Calculated properties

At the r2SCAN meta-GGA level, HfFeSb in F-43m shows a volume of 19 Å³/atom.